Simulation summary

Crystal  Case  Functional  Remark  Barrier height from the adsorbed reactant to the transition state [eV]
the reaction SiH4* → SiH3* + H* on Mo(110) precovered with 7.1 F per nm²  1.12 nm² cell  r2SCAN+rVV10//rev-vdW-DF2  the same calculation in rev-vdW-DF2 missed its lab check on clean surfaces' barriers; the layer rearranges into a higher form than its reference, and a lower one may exist; an adsorbed state may be short-lived; it may split as it lands  0.02